Task: estimate the r²SCAN result for an In atom (bonded to 5 O; 3.57 Å from the defect) at an O vacancy holding one H (charge +1; as H on metal; the missing O was bonded to 3 In and 1 Ga; nearest metals Ga at 1.9 Å, In at 2.2 Å, In at 2.4 Å, In at 2.5 Å and Ga at 3.4 Å) in non-crystalline In–Ga–Zn oxide with [In]:[Ga]:[Zn] = 2:1:2 (remark: not checked against measurements; a learned potential made the glass; without the cell's charged background, about 0.2 eV higher per unit of positive charge; with the core hole its sign may differ).
Answer: initial-state indium 1s core-electron binding energy minus its mean value in the film without defects 0.05 eV and initial-state ΔBE(In 1s) vs. the same atom without the defect 0.07 eV

Q: What does r²SCAN give for an In atom (bonded to 5 O and 1 H; to 6 O without the defect; 2.19 Å from the defect) at an O vacancy holding one H (charge +1; as H on metal; the missing O was bonded to 4 In; nearest metals In at 2.0 Å, In at 2.3 Å, In at 2.5 Å, In at 2.7 Å and In at 3.6 Å) in non-crystalline In–Ga–Zn oxide with [In]:[Ga]:[Zn] = 2:1:1 (remark: not checked against measurements; a learned potential made the glass; without the cell's charged background, about 0.2 eV higher per unit of positive charge; with the core hole its sign may differ)?
A: The initial-state indium 1s core-electron binding energy minus its mean value in the film without defects is 0.58 eV and the initial-state ΔBE(In 1s) vs. the same atom without the defect is 0.41 eV.

Task: estimate the r²SCAN result for an In atom (with a share of the trapped electrons; neighbours O at 2.05, 2.18, 2.25, 2.29 and 2.35 Å; nearest metal In at 2.99 Å; 1.94 Å from the defect) at an O vacancy (charge 0; the missing O was bonded to 3 In and 1 Zn; nearest metals In at 1.9 Å, In at 2.2 Å, Zn at 2.3 Å, In at 2.3 Å and Zn at 3.2 Å) in non-crystalline In–Ga–Zn oxide with [In]:[Ga]:[Zn] = 4:2:3 (remark: not checked against measurements; a learned potential made the glass; it may ionize in a larger cell; with the core hole its sign may differ).
Answer: initial-state indium 1s core-electron binding energy minus its mean value in the film without defects 0.09 eV and initial-state ΔBE(In 1s) vs. the same atom without the defect 0.40 eV

Q: What does r²SCAN give for an In atom (with a share of the trapped electrons; neighbours O at 2.13, 2.19, 2.20 and 2.51 Å; nearest metal Zn at 2.75 Å; 3.85 Å from the defect) at an O vacancy holding one H (charge -1; as H on metal; the missing O was bonded to 1 Ga and 2 Zn; nearest metals Ga at 1.7 Å, Zn at 1.9 Å, Zn at 2.1 Å, Ga at 3.2 Å and Ga at 3.6 Å) in non-crystalline InGaZnO4 (remark: not checked against measurements; a learned potential made the glass; it may ionize in a larger cell; metals trap two of the electrons, and in HSE06 such forms are almost never as stable as charge +1; without the cell's charged background, about 0.2 eV higher per unit of positive charge; with the core hole its sign may differ)?
A: The initial-state indium 1s core-electron binding energy minus its mean value in the film without defects is -0.24 eV and the initial-state ΔBE(In 1s) vs. the same atom without the defect is -0.17 eV.

Task: estimate the r²SCAN result for an In atom (bonded to 5 O; to 6 O without the defect; 2.24 Å from the defect) at an O vacancy holding one H (charge -1; as H on metal; the missing O was bonded to 3 In; nearest metals Ga at 1.6 Å, In at 2.1 Å, In at 2.1 Å, In at 2.2 Å and In at 3.9 Å) in amorphous In-Ga-Zn oxide (In:Ga:Zn = 10:1:1) (remark: not checked against measurements; a learned potential made the glass; it may ionize in a larger cell; metals trap two of the electrons, and in HSE06 such forms are almost never as stable as charge +1; without the cell's charged background, about 0.2 eV higher per unit of positive charge; with the core hole its sign may differ).
Answer: initial-state indium 1s core-electron binding energy minus its mean value in the film without defects 0.12 eV and initial-state ΔBE(In 1s) vs. the same atom without the defect 0.36 eV

Task: estimate the r²SCAN result for an In atom (with a share of the trapped electrons; neighbours O at 2.15, 2.18, 2.19 and 2.28 Å; nearest metal In at 2.81 Å; 3.21 Å from the defect) at interstitial H (charge -1; as a hydroxyl; nearest metals Ga at 2.3 Å, In at 2.4 Å, In at 2.6 Å, Zn at 2.7 Å and In at 2.7 Å) in non-crystalline In–Ga–Zn oxide with [In]:[Ga]:[Zn] = 4:1:1 (remark: not checked against measurements; a learned potential made the glass; metals trap two of the electrons, and in HSE06 such forms are almost never as stable as charge +1; without the cell's charged background, about 0.2 eV higher per unit of positive charge; with the core hole its sign may differ).
Answer: initial-state indium 1s core-electron binding energy minus its mean value in the film without defects 0.39 eV and initial-state ΔBE(In 1s) vs. the same atom without the defect 0.50 eV

Task: estimate the r²SCAN result for an In atom (bonded to 6 O; 3.31 Å from the defect) at interstitial H (charge -1; as H on metal; nearest metals Zn at 1.6 Å, In at 2.1 Å, Zn at 2.6 Å, Zn at 2.7 Å and Zn at 3.1 Å) in non-crystalline In–Ga–Zn oxide with [In]:[Ga]:[Zn] = 3:1:2 (remark: not checked against measurements; a learned potential made the glass; usually not the lowest form at this charge; without the cell's charged background, about 0.2 eV higher per unit of positive charge; with the core hole its sign may differ).
Answer: initial-state indium 1s core-electron binding energy minus its mean value in the film without defects 0.20 eV and initial-state ΔBE(In 1s) vs. the same atom without the defect -0.13 eV

Q: What does r²SCAN give for an In atom (bonded to 6 O; 2.75 Å from the defect) at interstitial H (charge -1; as a hydroxyl; nearest metals Zn at 2.4 Å, Zn at 2.5 Å, In at 2.7 Å, Zn at 2.8 Å and Zn at 3.3 Å) in non-crystalline In–Ga–Zn oxide with [In]:[Ga]:[Zn] = 1:1:2 (remark: not checked against measurements; a learned potential made the glass; metals trap two of the electrons, and in HSE06 such forms are almost never as stable as charge +1; includes a lasting rearrangement of the glass; without the cell's charged background, about 0.2 eV higher per unit of positive charge; with the core hole its sign may differ)?
A: The initial-state indium 1s core-electron binding energy minus its mean value in the film without defects is 0.07 eV and the initial-state ΔBE(In 1s) vs. the same atom without the defect is 0.31 eV.

Q: What does r²SCAN give for an In atom (with a share of the trapped electrons; neighbours O at 2.01, 2.15 and 2.17 Å; nearest metal In at 2.73 Å; 5.79 Å from the defect) at interstitial H (charge -1; as a hydroxyl; nearest metals In at 2.6 Å, In at 2.7 Å, In at 2.8 Å, In at 2.9 Å and In at 3.0 Å) in amorphous In2O3 (remark: not checked against measurements; a learned potential made the glass; metals trap two of the electrons, and in HSE06 such forms are almost never as stable as charge +1; includes a lasting rearrangement of the glass; without the cell's charged background, about 0.2 eV higher per unit of positive charge; with the core hole its sign may differ)?
A: The initial-state indium 1s core-electron binding energy minus its mean value in the film without defects is 0.58 eV and the initial-state ΔBE(In 1s) vs. the same atom without the defect is 0.01 eV.

Q: What does r²SCAN give for an In atom (bonded to 6 O; 3.95 Å from the defect) at an O vacancy (charge +2; the missing O was bonded to 3 In; nearest metals In at 2.3 Å, In at 2.4 Å, In at 2.5 Å, In at 2.8 Å and Ga at 3.7 Å) in indium gallium oxide (amorphous, 3 In per 1 Ga) (remark: not checked against measurements; a learned potential made the glass; without the cell's charged background, about 0.2 eV higher per unit of positive charge; with the core hole its sign may differ)?
A: The initial-state indium 1s core-electron binding energy minus its mean value in the film without defects is -0.13 eV and the initial-state ΔBE(In 1s) vs. the same atom without the defect is 0.34 eV.

Q: What does r²SCAN give for an In atom (bonded to 6 O; 2.81 Å from the defect) at interstitial H (charge +1; as a hydroxyl; nearest metals Ga at 2.5 Å, Zn at 2.6 Å, In at 2.8 Å, In at 2.8 Å and In at 3.0 Å) in non-crystalline In–Ga–Zn oxide with [In]:[Ga]:[Zn] = 2:2:1 (remark: not checked against measurements; a learned potential made the glass; without the cell's charged background, about 0.2 eV higher per unit of positive charge; with the core hole its sign may differ)?
A: The initial-state indium 1s core-electron binding energy minus its mean value in the film without defects is 0.28 eV and the initial-state ΔBE(In 1s) vs. the same atom without the defect is 0.35 eV.